Calculations on initially bare 4H-SiC(11-20), after adsorbing 1.9 I per nm² (1.07 nm² cell) with rev-vdW-DF2//r2SCAN+rVV10 (remark: r2SCAN+rVV10 missed its lab check on level shifts) yield a change in the vacuum level from the unmodified surface, with potentials aligned deep in the slab of -0.19 eV.